crystal	case	method	remark	E_C − E_vac,top at 0.60 of the Γ→K path [eV]	projected weight of the lowest-energy conduction band state on layer 1 from the bottom [%]	projected weight of the lowest-energy conduction band state on layer 2 from the bottom [%]	projected weight of the lowest-energy conduction band state on layer 3 from the bottom [%]	projected weight of the lowest-energy conduction band state on layer 4 from the bottom [%]	projected weight of the lowest-energy conduction band state on layer 5 from the bottom [%]
a 5-layer stack of H-MoTe2 in AbA BcB CaC AbA CaC stacking	sites lettered from the bottom, anions in capitals	HSE06 on r2SCAN+rVV10 geometries	not checked against measurements	-3.826	27	40	23	8	2